First-principles data

Within SevenNet-l3i5 (machine-learned potential), AlTaNi2 [P4/mmm] is found to have a lowest optical phonon at the zone centre (negative if imaginary) of 110.3 cm⁻¹.